At the r²SCAN with independent particles and G0W0's gap, at 315 nm level, LaRbO2 (R-3m) shows a birefringence at 315 nm, if that lies below the direct gap of 0.101 and a refractive index at 315 nm, if that lies below the direct gap of 1.93.